{"formula": "Ni₅CuAl₄ intermetallic", "sg": "P4/mmm, no. 123", "case": "(110) face, 8.1 Å film", "xc": "DFT-PBEsol", "surface energy [J/m²]": 1.83}
{"formula": "CsSrBr3", "sg": "R-3", "xc": "sX-LDA", "theoretical smallest direct gap [eV]": 5.156}
{"formula": "CoPd₃Ni₃ intermetallic", "sg": "Imm2, no. 44", "case": "(010) face, 8.9 Å film", "xc": "DFT-PBEsol", "surface energy [J/m²]": 2.28}
{"formula": "WPd₆Ga intermetallic", "sg": "P4/mmm, no. 123", "xc": "DFT-PBEsol", "volume [Å³ per atom]": 14.5}
{"formula": "MgPd2Cu", "sg": "Fm-3m", "xc": "r2SCAN+SOC", "density of states within about 0.2 eV of the Fermi level [states/eV per atom]": 0.175, "mean Fermi velocity [10⁵ m/s]": 9.863}
{"formula": "Co₂Pt₅Ni₃ intermetallic", "sg": "C2/m, no. 12", "case": "(100) face, 8.1 Å film", "xc": "DFT (r2SCAN)", "net moment [μB per atom]": 0.91}
{"formula": "PtCoO2", "sg": "R-3m", "case": "F substituting for O, 1 in 14", "xc": "DFT (r2SCAN)", "density of states within about 0.4 eV of the Fermi level [states/eV per atom]": 0.337}
{"formula": "NbIrCo intermetallic", "sg": "Cmcm, no. 63", "xc": "SOGGA", "density of states within about 0.4 eV of the Fermi level [states/eV per atom]": 0.713}